formula & symmetry & system & functional & remark & result & experimental value \\
\hline
SnAs & P63/mmc & (10-10) surface, 6.9 Å film & r²SCAN+D3(BJ) & - & surface energy 0.7 J/m2 & - \\
TiCoAl (10-10) surface & P-62m & film 8.0 angstroms in thickness & r2SCAN & - & work function 4.3 eV & - \\
Nb$_2$RhAu$_2$ (110) surface & Immm & film 9.3 angstroms in thickness & rVV10 & doubtful: it includes the strain energy of another functional's geometry & surface energy 1.7 J/m2 & - \\
Cr$_4$Ni & Fmmm & - & PET-OMat-S (machine-learned potential) & - & volume 11 Å³/atom & - \\
Na6OTe2 & P-3m1 & neutral Te vacancy, 27-atom cell & PBEsol & - & theoretical widest gap near the Fermi level 0.813 eV; theoretical gap between filled and empty levels 0.134 eV & - \\
RhAgAuZn$_3$ & I4/mmm & - & PBEsol & - & bulk modulus 144 GPa & - \\
Mg$_3$Y$_2$Cu & R-3m & Ca dopant on an Y site, 1 of 8 replaced & HSE06 & - & density of states within about 0.4 eV of the Fermi level 0.653 states/eV per atom & - \\
CsCl-type YAl & - & - & r2SCAN & - & lattice constant a 3.599 Å & a = 3.754 Å (CsCl type, 298 K) \\
orthorhombic YCrO$_3$ (001) surface & - & film 10.4 angstroms in thickness & PBEsol & not the ground state & surface energy 1.6 J/m2 & - \\
Ca$_2$Ta$_2$O$_7$ & Fd-3m & C dopant on an O site (next to 4 Ca), 1 of 28 replaced & HSE06 & doubtful: two programs disagree under PBEsol & largest spin moment on one atom 1.309 μB & - \\
RhPt2Ni2Al5 & - & (110) film, about 8 Å thick (on the ordered crystal's own axes), with Ag for the outermost Pt & PBEsol & - & density of states within about 0.2 eV of the Fermi level 0.437 states/eV per atom & - \\
Fe$_3$C & Pnma & - & PBEsol & - & spin polarisation near the Fermi level -3.24 %; largest spin moment on one atom 1.824 μB & - \\
HfNiSi$_3$ (100) surface & Cmmm & film 3.9 angstroms in thickness & PBEsol & - & work function 4.7 eV & - \\
Ca$_4$Ru$_2$CoIrSn$_8$ & Cm & - & r2SCAN & - & mean distance from Ir to its 9 nearest neighbours 2.889 Å; mean distance from Co to its 9 nearest neighbours 2.832 Å & - \\
IrCo2Ni & I-4m2 & neutral Ir vacancy, 32-atom cell, from the pure elements & r²SCAN+rVV10 & doubtful: it includes the strain energy of another functional's geometry & formation energy 2.2 eV & - \\
CaGaAsO & P6$_3$mc & - & r²SCAN+D3(BJ) & - & hole mass (harmonic mean over directions) 0.233 m_e & - \\